The band of the Hf-O stretch of OH bonded to Hf (mixed with the bend of OH bonded to Hf; one mode per cell) at the reacting site after the step Hf-O-H* + SiMe3(NMe2) → Hf-O-SiMe3* + HNMe2 (earlier: HfCl4 binds at O-H and loses Cl as HCl, then H2O replaces the grafted group's Cl with OH, releasing HCl (three times)) on SiO2(101) (α-cristobalite, 4.9 single silanols/nm²) (simulation cell of 1.6 nm²) was studied in rev-vdW-DF2 (remark: not checked against measurements; another conformer than in r2SCAN+rVV10; the product may have lower forms), where its infrared intensity (per cell, field normal to the surface) equals 1.3 km/mol.